{"formula": "SnAu2Zn", "sg": "Pm", "xc": "GGA-PBEsol", "density of electronic states g(E) within roughly 0.2 eV on either side of the Fermi level [states/eV per atom]": 0.309, "mean Fermi speed [10⁵ m/s]": 9.353, "ħω_p (directional average) [eV]": 7.001, "directionally averaged resistivity–mean free path product [10⁻¹⁶ Ω m²]": 11.47}
{"formula": "W2N", "sg": "P63/mmc", "case": "+3% (10-10) biaxial strain", "xc": "HSE", "density of electronic states g(E) within roughly 0.2 eV on either side of the Fermi level [states/eV per atom]": 0.426, "energy difference ΔE with respect to the unstrained lattice [meV per atom]": 41.42, "mean biaxial stress (tension positive) [GPa]": 16.52}
{"formula": "Ga3NiLa4", "sg": "Pmm2", "xc": "SG4", "density of electronic states g(E) within roughly 0.2 eV on either side of the Fermi level [states/eV per atom]": 0.997}
{"formula": "NbTiC2", "sg": "R-3m", "xc": "r²SCAN", "density of electronic states g(E) within roughly 0.2 eV on either side of the Fermi level [states/eV per atom]": 0.303, "mean Fermi speed [10⁵ m/s]": 6.501, "ħω_p (directional average) [eV]": 5.926, "ωp (basal plane) [eV]": 5.888, "Drude ħω_p (c-axis component) [eV]": 6.000, "directionally averaged resistivity–mean free path product [10⁻¹⁶ Ω m²]": 9.781}